First-principles data

Al₃Nb₂Pt (P6₃/mmc) was studied in PBEsol, where its density of states within about 0.4 eV of the Fermi level equals 0.422 states/eV per atom, its shear modulus (Hill average) equals 108.5 GPa, its Young's modulus (Hill average) equals 270.8 GPa, its elastic constant C11 equals 315.2 GPa, its elastic constant C12 equals 85.12 GPa and its elastic constant C13 equals 118.3 GPa.